Simulation summary

[HSE06] YTlGeBr6 in P312: theoretical smallest direct gap = 4.245 eV